DFT results

Within HSE06+D3, Ho2GeCl2 (P-3m1, no. 164) is found to have an average isotopically pure lattice thermal conductivity at room temperature (BTE, HSE06) of 5.79 W/m-K.